DFT results

- Sc2AlN3 [Immm], under biaxial strain of +1.5% in the (001) plane: r2SCAN+rVV10 reciprocal of the direction-averaged inverse hole effective mass 0.413 m₀, strain-induced change in total energy 7.353 meV atom⁻¹, average in-plane normal stress (+ tensile, − compressive) 7.525 GPa
- ordered Ta0.5Nb0.5C [P4/mmm], [110] axis strained uniaxially by +1.5%: r²SCAN volume per atom 11.3 Å3/atom
- Mn3Co4Ni [Amm2]: SevenNet-l3i5 (machine-learned potential) lowest optical phonon frequency at Γ (imaginary shown as negative) 126.9 cm-1
- ordered GeS0.5Te0.5 [Pm]: GGA-PBE conduction-band effective mass 0.23 m₀
- Ge [Ia-3], under biaxial strain of +3% in the (110) plane: r²SCAN DOS near E_F (about ±0.2 eV) 0.137 states/eV per atom, strain-induced change in total energy 15.83 meV atom⁻¹, average in-plane normal stress (+ tensile, − compressive) 4.089 GPa
- CaPbRu2O6 [P4/mmm]: GGA-PBE formation enthalpy -1.32 eV/atom
- HfFe5Sn2Ge2 [Cm], under biaxial strain of +2% in the (100) plane: GGA-PBE DOS near E_F (about ±0.2 eV) 0.714 states/eV per atom, spin polarisation near the Fermi level -29.15 %, maximum site-projected spin moment 2.489 μB, strain-induced change in total energy 8.682 meV atom⁻¹, average in-plane normal stress (+ tensile, − compressive) 3.995 GPa
- Ti2P3I3 [Pm]: LDA (remark: doubtful: it includes the strain energy of another functional's geometry) formation enthalpy -0.66 eV/atom
- In3GaSe4 [Cm], +2.4% uniaxial strain along [010]: PET-OMat-S+D3(BJ) (machine-learned potential) strain-induced change in total energy 2.740 meV atom⁻¹, longitudinal stress in uniaxial tension (+) or compression (−) 1.288 GPa
- SrPbTi2S6 [P4/mmm], P = 3 GPa: LDA DOS near E_F (about ±0.2 eV) 0.296 states/eV per atom
- MgGeSn4O6 [P4mm], P = 1.5 GPa: rev-vdW-DF2 volume per atom 16.1 Å3/atom
- Ni3Cu4 [I4/mmm]: MACE-MPA-0 (machine-learned potential) bulk modulus B_0 155 GPa
- RbC8 [Fddd], [010] axis strained uniaxially by -0.75%: r²SCAN largest Rb–ligand distance in the first coordination shell 3.189 angstrom, mean lateral strain ε_lat 0.112 %
- CoTi [Pm-3m], fixed CoFe cell: GGA-PBE avg. NN distance r_NN 2.461 angstrom, Ti-site bond length averaged over the 8 nearest neighbours 2.461 angstrom
- Ta2W3N5 [Cm]: MACE-MPA-0 (machine-learned potential) lowest optical phonon frequency at Γ (imaginary shown as negative) 100.2 cm-1
- AlSc2Ga3N6 [P3m1], [0001] axis strained uniaxially by -1%: GGA-PBEsol conduction-band effective mass 0.42 m₀